At the r²SCAN level, an O atom (bonded to 3 In and 1 Zn at 2.04 to 2.28 Å) in amorphous ternary oxide containing indium and zinc in a mole ratio of 1 to 1 (pristine, quenched model 3) (remark: such values missed their lab check; a learned potential made the glass) shows a quadrupole coupling C_Q of ¹⁷O of -1.94 MHz and a field-gradient asymmetry η of 0.37. According to HSE06 on r2SCAN geometries, an O atom (neighbours Zn at 1.85 Å (which has 3 O), Zn at 1.97 Å (5 O), In at 2.08 Å (4 O); 2.81 Å from the defect) at an O vacancy holding one H (charge +1; as H on metal; the missing O was bonded to 1 In, 1 Ga and 2 Zn; nearest metals Ga at 1.9 Å, Zn at 2.0 Å, Zn at 2.4 Å, In at 2.8 Å and Zn at 3.6 Å) in a-InGaZnO (In:Ga:Zn = 1:3:6) (remark: such values missed their lab check; a learned potential made the glass) has a quadrupole coupling C_Q of ¹⁷O of 6.05 MHz and a field-gradient asymmetry η of 0.30. At the LAK on r2SCAN geometries level, an O atom (bonded to 1 In and 2 Ga; 2.67 Å from the defect) at an O vacancy holding one H (charge +1; as H on metal; the missing O was bonded to 2 In and 1 Ga; nearest metals Ga at 1.9 Å, In at 2.1 Å, In at 2.5 Å, Ga at 3.3 Å and In at 3.7 Å) in InGaZnO$_{4}$ (amorphous, low density, 4.75 g/cm³) (remark: such values missed their lab check; a learned potential made the glass) shows a quadrupole coupling C_Q of ¹⁷O of 4.90 MHz. According to r²SCAN, an O atom (bonded to 4 Ga; to 3 Ga without the defect; 3.98 Å from the defect) at an O vacancy (charge +2; the missing O was bonded to 3 Ga; nearest metals Ga at 2.0 Å, Ga at 2.1 Å, Ga at 2.7 Å, Ga at 3.0 Å and Ga at 3.0 Å) in am-Ga$_{2}$O$_{3}$ (remark: such values missed their lab check; a learned potential made the glass) has a quadrupole coupling C_Q of ¹⁷O of 3.29 MHz and a field-gradient asymmetry η of 0.49. At the r²SCAN level, an O atom (bonded to 2 In and 1 Ga; 2.99 Å from the defect) at an O vacancy holding two H (charge +2; as one H on metal and a hydroxyl; the missing O was bonded to 1 In and 2 Ga; nearest metals Ga at 1.8 Å, Ga at 1.9 Å, In at 2.4 Å, Ga at 3.4 Å and In at 3.8 Å) in amorphous ternary oxide containing indium and gallium in a mole ratio of 1 to 1 (remark: such values missed their lab check; a learned potential made the glass) shows a quadrupole coupling C_Q of ¹⁷O of 5.62 MHz and a field-gradient asymmetry η of 0.31. At the r²SCAN level, an O atom (bonded to 2 In and 2 Zn; 3.36 Å from the defect) at interstitial H (charge +1; as a hydroxyl; nearest metals Ga at 2.5 Å, Zn at 2.6 Å, In at 2.8 Å, In at 2.8 Å and In at 3.0 Å) in amorphous In-Ga-Zn oxide (In:Ga:Zn = 2:2:1) (remark: such values missed their lab check; a learned potential made the glass) shows a quadrupole coupling C_Q of ¹⁷O of 3.35 MHz and a field-gradient asymmetry η of 0.58. At the LAK on r2SCAN geometries level, an O atom (bonded to 3 Ga; 3.07 Å from the defect) at an O vacancy holding one H (charge -1; as H on metal; the missing O was bonded to 2 Ga and 2 Zn; nearest metals Ga at 1.4 Å, Ga at 1.7 Å, Ga at 2.1 Å, Ga at 3.0 Å and Ga at 3.6 Å) in amorphous ternary oxide containing gallium and zinc in a mole ratio of 5 to 1 (remark: such values missed their lab check; a learned potential made the glass; metals trap two of the electrons, and in HSE06 such forms are almost never as stable as charge +1) shows a quadrupole coupling C_Q of ¹⁷O of -5.44 MHz. At the LAK on r2SCAN geometries level, an O atom (bonded to 2 Ga and 1 Zn at 1.78 to 2.00 Å) in amorphous In-Ga-Zn oxide (In:Ga:Zn = 2:3:1) (defect-free, quenched sample 1) (remark: such values missed their lab check; a learned potential made the glass) shows a quadrupole coupling C_Q of ¹⁷O of -3.58 MHz. At the LAK on r2SCAN geometries level, an O atom (bonded to 1 In and 2 Ga at 1.82 to 2.11 Å) in a-InGaZnO (In:Ga:Zn = 1:4:1) (pristine, quenched model 2) (remark: such values missed their lab check; a learned potential made the glass) shows a quadrupole coupling C_Q of ¹⁷O of 3.22 MHz. At the HSE06 on r2SCAN geometries level, an O atom (bonded to 1 Ga and 3 Zn; 2.72 Å from the defect) at an O vacancy (charge +2; the missing O was bonded to 2 In and 2 Zn; nearest metals Zn at 1.7 Å, In at 2.6 Å, Ga at 3.0 Å, Zn at 3.1 Å and Zn at 3.2 Å) in a-InGaZnO (In:Ga:Zn = 1:1:2) (remark: such values missed their lab check; a learned potential made the glass; includes a lasting rearrangement of the glass; the sign means little, as η is near 1) shows a quadrupole coupling C_Q of ¹⁷O of -2.28 MHz. According to LAK on r2SCAN geometries, an O atom (bonded to 2 In and 1 Zn; 2.87 Å from the defect) at an O vacancy holding two H (charge 0; as two H on metals; the missing O was bonded to 3 In and 1 Zn; nearest metals In at 2.0 Å, In at 2.2 Å, In at 2.3 Å, Zn at 3.1 Å and Ga at 3.6 Å) in a-InGaZnO (In:Ga:Zn = 2:1:1) (remark: such values missed their lab check; a learned potential made the glass) has a quadrupole coupling C_Q of ¹⁷O of 2.63 MHz. According to HSE06 on r2SCAN geometries, an O atom (bonded to 3 In and 1 Zn; 3.95 Å from the defect) at an O vacancy holding two H (charge +2; as one H on metal and a hydroxyl; the missing O was bonded to 2 In and 2 Zn; nearest metals In at 2.2 Å, In at 2.6 Å, Zn at 2.7 Å, Zn at 3.0 Å and In at 3.8 Å) in a-InGaZnO (In:Ga:Zn = 2:1:2) (remark: such values missed their lab check; a learned potential made the glass; the structure isn't a minimum in HSE06) has a quadrupole coupling C_Q of ¹⁷O of -1.55 MHz. According to HSE06 on r2SCAN geometries, an O atom (bonded to 3 In and 1 Ga; 3.03 Å from the defect) at interstitial H (charge -1; as a hydroxyl; nearest metals Ga at 2.4 Å, Zn at 2.6 Å, In at 2.7 Å, Ga at 2.8 Å and In at 2.9 Å) in a-InGaZnO (In:Ga:Zn = 3:2:1) (remark: such values missed their lab check; a learned potential made the glass; it may ionize in a larger cell; metals trap two of the electrons, and in HSE06 such forms are almost never as stable as charge +1) has a quadrupole coupling C_Q of ¹⁷O of -2.20 MHz. According to r²SCAN, an O atom (bonded to 2 In and 1 Ga; 3.47 Å from the defect) at an O vacancy (charge 0; the missing O was bonded to 2 In and 1 Ga; nearest metals In at 1.5 Å, In at 1.8 Å, Ga at 1.9 Å, Ga at 3.5 Å and In at 3.6 Å) in amorphous In-Ga oxide (In:Ga = 2:1) (remark: such values missed their lab check; a learned potential made the glass) has a quadrupole coupling C_Q of ¹⁷O of 5.77 MHz and a field-gradient asymmetry η of 0.27. At the LAK on r2SCAN geometries level, an O atom (bonded to 2 In and 1 Ga at 1.87 to 2.16 Å) in a-InGaZnO (In:Ga:Zn = 4:2:3) (pristine, quenched model 6) (remark: such values missed their lab check; a learned potential made the glass) shows a quadrupole coupling C_Q of ¹⁷O of 4.26 MHz. According to LAK on r2SCAN geometries, an O atom (of a hydroxyl; neighbours Ga at 1.85 Å (which has 4 O), Zn at 2.00 Å (3 O); H at 0.983 Å; 0.98 Å from the defect) at interstitial H (charge -1; as a hydroxyl; nearest metals Ga at 2.5 Å, Zn at 2.5 Å, Ga at 2.6 Å, In at 3.0 Å and Zn at 3.4 Å) in a-InGaZnO (In:Ga:Zn = 1:3:2) (remark: such values missed their lab check; a learned potential made the glass; metals trap two of the electrons, and in HSE06 such forms are almost never as stable as charge +1) has a quadrupole coupling C_Q of ¹⁷O of -6.22 MHz and a field-gradient asymmetry η of 0.78. At the LAK on r2SCAN geometries level, an O atom (bonded to 3 In and 1 Ga; to 2 In and 1 Ga without the defect; 3.18 Å from the defect) at an O vacancy holding one H (charge +1; as H on metal; the missing O was bonded to 3 In; nearest metals In at 2.1 Å, In at 2.3 Å, In at 2.4 Å, In at 2.9 Å and Zn at 3.2 Å) in a-InGaZnO (In:Ga:Zn = 10:1:1) (remark: such values missed their lab check; a learned potential made the glass; the sign means little, as η is near 1) shows a quadrupole coupling C_Q of ¹⁷O of -4.12 MHz. At the LAK on r2SCAN geometries level, an O atom (bonded to 1 Ga and 2 Zn; 3.13 Å from the defect) at interstitial H (charge -1; as a hydroxyl; nearest metals Zn at 2.4 Å, Ga at 2.5 Å, Zn at 2.5 Å, Zn at 2.5 Å and Ga at 3.0 Å) in amorphous ternary oxide containing gallium and zinc in a mole ratio of 1 to 2 (remark: such values missed their lab check; a learned potential made the glass; metals trap two of the electrons, and in HSE06 such forms are almost never as stable as charge +1; the sign means little, as η is near 1) shows a quadrupole coupling C_Q of ¹⁷O of -4.12 MHz. At the r2SCAN with semicore states level, an O atom (bonded to 2 In and 2 Zn at 1.96 to 2.16 Å) in a-InGaZnO (In:Ga:Zn = 5:1:3) (pristine, quenched model 2) (remark: such values missed their lab check; a learned potential made the glass) shows a quadrupole coupling C_Q of ¹⁷O of 2.49 MHz. According to HSE06 on r2SCAN geometries, an O atom (bonded to 2 In and 1 Ga at 1.82 to 2.14 Å) in amorphous ternary oxide containing indium and gallium in a mole ratio of 1 to 5 (pristine, quenched model 1) (remark: such values missed their lab check; a learned potential made the glass) has a quadrupole coupling C_Q of ¹⁷O of 3.32 MHz. At the HSE06 on r2SCAN geometries level, an O atom (bonded to 1 Ga and 2 Zn; 3.88 Å from the defect) at interstitial H (charge -1; as a hydroxyl; nearest metals Zn at 2.6 Å, Zn at 2.6 Å, Zn at 2.6 Å, Zn at 2.7 Å and Zn at 2.7 Å) in amorphous Ga-Zn oxide (Ga:Zn = 2:1) (remark: such values missed their lab check; a learned potential made the glass; metals trap two of the electrons, and in HSE06 such forms are almost never as stable as charge +1; includes a lasting rearrangement of the glass) shows a quadrupole coupling C_Q of ¹⁷O of 5.57 MHz. At the r²SCAN level, an O atom (bonded to 3 In; to 4 In without the defect; 3.96 Å from the defect) at interstitial H (charge -1; as a hydroxyl; nearest metals Ga at 2.3 Å, In at 2.5 Å, In at 2.5 Å, In at 2.8 Å and Ga at 2.9 Å) in a-InGaZnO (In:Ga:Zn = 3:1:1) (remark: such values missed their lab check; a learned potential made the glass; it may ionize in a larger cell; metals trap two of the electrons, and in HSE06 such forms are almost never as stable as charge +1; includes a lasting rearrangement of the glass) shows a quadrupole coupling C_Q of ¹⁷O of 3.83 MHz and a field-gradient asymmetry η of 0.75. At the r²SCAN level, an O atom (bonded to 2 In and 2 Zn; 3.47 Å from the defect) at interstitial H (charge -1; as H on metal; nearest metals Zn at 1.7 Å, Zn at 1.8 Å, In at 2.6 Å, In at 2.9 Å and Ga at 3.0 Å) in a-InGaZnO (In:Ga:Zn = 5:1:6) (remark: such values missed their lab check; a learned potential made the glass; usually not the lowest form at this charge) shows a quadrupole coupling C_Q of ¹⁷O of -1.35 MHz and a field-gradient asymmetry η of 0.64. At the LAK on r2SCAN geometries level, an O atom (bonded to 3 In and 1 Ga; 2.91 Å from the defect) at an O vacancy holding two H (charge +2; as one H on metal and a hydroxyl; the missing O was bonded to 3 In; nearest metals In at 1.8 Å, In at 2.2 Å, In at 2.3 Å, In at 3.7 Å and In at 3.7 Å) in amorphous In-Ga oxide (In:Ga = 3:1) (remark: such values missed their lab check; a learned potential made the glass) shows a quadrupole coupling C_Q of ¹⁷O of 3.02 MHz. According to HSE06 on r2SCAN geometries, an O atom (bonded to 1 In and 2 Ga at 1.82 to 2.20 Å) in a-InGaZnO (In:Ga:Zn = 3:1:2) (pristine, quenched model 7) (remark: such values missed their lab check; a learned potential made the glass) has a quadrupole coupling C_Q of ¹⁷O of 5.20 MHz. According to HSE06 on r2SCAN geometries, an O atom (bonded to 1 In, 1 Ga and 2 Zn; 3.44 Å from the defect) at an O vacancy (charge +2; the missing O was bonded to 2 Ga and 1 Zn; nearest metals Zn at 2.6 Å, Ga at 3.0 Å, Zn at 3.1 Å, Ga at 3.1 Å and In at 3.1 Å) in amorphous In-Ga-Zn oxide (In:Ga:Zn = 1:1:4) (remark: such values missed their lab check; a learned potential made the glass; includes a lasting rearrangement of the glass) has a quadrupole coupling C_Q of ¹⁷O of 3.88 MHz. At the LAK on r2SCAN geometries level, an O atom (bonded to 3 Ga; 3.01 Å from the defect) at interstitial H (charge -1; as H on metal; nearest metals In at 1.8 Å, In at 2.6 Å, In at 3.2 Å, In at 3.4 Å and Ga at 3.4 Å) in a-InGaZnO (In:Ga:Zn = 1:2:1) (remark: such values missed their lab check; a learned potential made the glass; usually not the lowest form at this charge) shows a quadrupole coupling C_Q of ¹⁷O of 5.59 MHz.